* monoclinic SiP₂O₇ (space group P2₁/c, #14): r2SCAN mean Bader basin volume (Si) 2.5 Å³, mean Bader basin volume (P) 2.5 Å³, mean Bader basin volume (O) 12.4 Å³
* NaCrVSe4 (space group Pm): r2SCAN mean Bader basin volume (Na) 10.4 Å³, mean Bader basin volume (Cr) 10.4 Å³, mean Bader basin volume (V) 10.1 Å³, mean Bader basin volume (Se) 32.0 Å³